DFT results

C_O-H complex near the amorphous Al$_2$O$_3$/bixbyite In$_2$O$_3$(001) interface, at a depth of 2.5 Å from interface 1 in bixbyite In$_2$O$_3$ | DFT-HSE06 (remark: one site in one model; a metastable level; the passivant doesn't stay bonded at the defect; includes a wider rearrangement of the stack; its depth differs with its charge; this method missed its lab check) | transition level above valence band of bixbyite In2O3 (+4/+3) 1.18 eV